DFT results

- amorphous HfO2 surface bearing 6.7 OH groups per nm², reaction O-H* + LaCp3 → O-La(C5H5)2* + CpH (LaCp3 = tris(cyclopentadienyl)lanthanum) at a full inhibitor layer of butanethiol (bound by BuSH + OH* → C4H9S* + H2O; 3.3 per nm²), less one molecule per cell,, 1.19 nm² supercell, gas pressure 10 Pa: transition-state theory on optB88-vdW//r2SCAN+rVV10 (remark: not checked against measurements; one patch of a glass that a learned potential made; with estimated vibrations) log10 of the net rate per site in s⁻¹ at 150 °C, ignoring competing reactions 3.8, log10 of the net rate per site in s⁻¹ at 250 °C, ignoring competing reactions 4.1, log10 of the net rate per site in s⁻¹ at 350 °C, ignoring competing reactions 4.1